With r2SCAN meta-GGA, we obtain for interstitial Ni at the perfect screw dislocation in GaAs in F-43m (Burgers vector 1/2⟨110⟩, line along ⟨110⟩, core structure: glide set, reconstructed with a double period, one defect per 16.0 Å of line) a distance from Ni to its nearest atom (in the bulk, charge 0) of 2.39 Å, a Löwdin charge of Ni (in the bulk, charge 0) of 0.48 e and a relaxation volume (in the bulk, charge 0) of 7.4 Å³.
With r2SCAN meta-GGA, we obtain for Ni_i in amorphous Y₂O₃ (total cell charge +1, mean over cells of the lowest-energy site) (remark: this method missed its lab check; a learned potential made the glass) a distance from Ni to its nearest atom of 1.87 Å.